Q: What does HSE06 give for C12H6KN4O2S (P2_1/m)?
A: The ε_∞ is 3.11, the optical refractive index is 1.76, the n_max − n_min is 0.397, the sub-bandgap reflectance is 0.076 and the optical polarizability is 28.0 Å³ per formula unit.

Q: What does r2SCAN+U and PBEsol+U give for UNCl (P4/nmm)?
A: The ε_∞ is 6.79, the ionic contribution to the dielectric constant is 27.4, the optical refractive index is 2.61, the n_max − n_min is 0.309, the sub-bandgap reflectance is 0.198 and the optical polarizability is 8.63 Å³ per formula unit.

Task: estimate the r2SCAN result for GaNa3B4O9 (P2_1/m).
Answer: ε_∞ 2.48, ionic contribution to the dielectric constant 3.41, optical refractive index 1.57, n_max − n_min 0.066, sub-bandgap reflectance 0.050 and optical polarizability 14.3 Å³ per formula unit

Task: estimate the HSE06 result for Ba2LaSbO6 (C2/m).
Answer: ε_∞ 3.84, optical refractive index 1.96, n_max − n_min 0.017, sub-bandgap reflectance 0.105 and optical polarizability 18.8 Å³ per formula unit